We ran r2SCAN on interstitial He in Ni2Al3 [P-3m1] (under 1 bar of He, if no compound forms) (remark: not checked against measurements) and found that its log10 of the equilibrium concentration of dissolved He in atoms per host atom at 100 °C is -30.7, its log10 of the equilibrium concentration of dissolved He in atoms per host atom at 400 °C is -20.1 and its log10 of the equilibrium concentration of dissolved He in atoms per host atom at 800 °C is -15.2.